Calculated properties

DFT (r2SCAN) gives a hydroxyl's H at interstitial H (charge +1) in amorphous In-Ga oxide (In:Ga = 3:1) (remark: such values missed their lab check, which had only other elements; a learned potential made the glass; some sites aren't minima in HSE06; some sites include a lasting rearrangement of the glass) an absolute ²H quadrupole coupling constant C_Q, averaged over 16 sites of 0.232 MHz, a min. absolute ²H QCC (C_Q, 16 sites) of 0.141 MHz, an unsigned quadrupolar coupling C_Q of the ²H nucleus, greatest value among 16 sites of 0.288 MHz, a 1σ scatter of absolute ²H C_Q values over 16 sites of 0.040 MHz, an average absolute value of C_Q(²H) across the 4 O–H sites whose O has 2 In and 1 Ga bonded neighbors of 0.215 MHz and a size of the quadrupole coupling C_Q of ²H (mean over the 9 sites where its O is bonded to 3 In) of 0.230 MHz.

DFT (r2SCAN) gives an H on metal at interstitial H (charge -1) in low-density non-crystalline InGaZnO4 (mass density 4.75 g/cm³) (remark: such values missed their lab check, which had only other elements; a learned potential made the glass; some sites aren't minima in HSE06; some sites include a lasting rearrangement of the glass; most sites probably have a lower form) a size of the quadrupole coupling C_Q of ²H (mean over the 7 sites where it's bonded to 1 In) of 0.055 MHz and a size of the quadrupole coupling C_Q of ²H (mean over the 3 sites where it's bonded to 1 In and 1 Zn) of 0.054 MHz.

DFT (r2SCAN) gives an H on metal at an O vacancy holding one H (charge -1; with two electrons trapped on metals) in Ga-Zn-O in the amorphous phase (Ga:Zn at. ratio 2:1) (remark: such values missed their lab check, which had only other elements; a learned potential made the glass; some sites include a lasting rearrangement of the glass; most sites are probably less stable than at charge +1) an absolute ²H quadrupole coupling constant C_Q, averaged over 6 sites of 0.068 MHz, a min. absolute ²H QCC (C_Q, 6 sites) of 0.049 MHz, an unsigned quadrupolar coupling C_Q of the ²H nucleus, greatest value among 6 sites of 0.091 MHz and a 1σ scatter of absolute ²H C_Q values over 6 sites of 0.016 MHz.